{"compound": "gaseous B(vinyl)3", "system": "name: trivinylborane", "method": "G0W0@ωB97X-D3(BJ)//ωB97X-D3(BJ)", "remark": "not checked against measurements", "binding energy of occupied level 11, counted from the highest, with levels of like energy grouped [eV]": 24.0, "binding energy of occupied level 12, counted from the highest, with levels of like energy grouped [eV]": 24.5}
{"compound": "gaseous pyridine", "method": "G0W0@ωB97X-D3(BJ)//ωB97X-D3(BJ)", "remark": "not checked against measurements", "binding energy of occupied level 11, counted from the highest, with levels of like energy grouped [eV]": 20.6, "binding energy of occupied level 12, counted from the highest, with levels of like energy grouped [eV]": 24.3, "binding energy of occupied level 13, counted from the highest, with levels of like energy grouped [eV]": 25.3, "binding energy of occupied level 14, counted from the highest, with levels of like energy grouped [eV]": 29.0}
{"compound": "gaseous SiH2(OMe2)", "system": "name: (dimethyl ether)dihydridosilicon", "method": "G0W0@ωB97X-D3(BJ)//ωB97X-D3(BJ)", "remark": "not checked against measurements", "binding energy of occupied level 11, counted from the highest, with levels of like energy grouped [eV]": 22.7, "binding energy of occupied level 12, counted from the highest, with levels of like energy grouped [eV]": 24.8, "binding energy of occupied level 13, counted from the highest, with levels of like energy grouped [eV]": 33.7}